Simulation summary

At the r2SCAN level, RhBe3 (space group P6_3/mmc) shows a density ρ of 5.78 g/cm^3, an atomisation energy per atom of 4.67 eV atom⁻¹ and an electronic DOS g(EF) of 0.27 per eV per atom.
At the r2SCAN level, KAu3As2 (space group P1) (no spin) shows a volume per atom of 30.0 Å³/atom.
At the r2SCAN0 level, SrCa2F6 (space group P-3m1) shows a volume per atom of 14.2 Å³/atom.
At the r2SCAN level, NpPt2Si2 (space group I4/mmm) shows a density ρ of 13.01 g/cm^3, a decomposition energy (negative if stable) of 58 meV atom⁻¹, an atomisation energy per atom of 5.98 eV atom⁻¹ and an electronic DOS g(EF) of 0.66 per eV per atom.